Calculated properties

Crystal	Case	Theory	Remark	d_min(Cl–Al), adsorbate Cl to surface Al [Å]
Cl adatom on Al/Co-terminated CoAl(110) with 13.2 Al per nm² preadsorbed	0.91 nm² surface supercell	rev-vdW-DF2	the surface itself rearranges	2.38